hydrogenated amorphous silicon carbonitride (a-SiCN:H, 39 at.% H, Si<sub>36</sub>N<sub>22</sub>C<sub>28</sub>H<sub>54</sub> cell), reaction Si-H + H2S → Si-SH + H2 of one molecule with one Si-H bond, at one 1.5 Å bond picked for a low product, with the attacked Si bonded to 1 H, 1 N and 2 C, and the leaving H to 1 Si, with the molecule beside it, before it reacts | r²SCAN+rVV10 (remark: the glass is a bond-switching model) | interatomic distance from the attacked Si center to the leaving-group H: 1.50 Å | distance of the molecule's sulfur atom from the attacked silicon atom: 7.00 Å | internuclear distance r from the transferred H to the S of the attacking molecule: 1.34 Å | interatomic distance from the departing H to the transferring H: 6.49 Å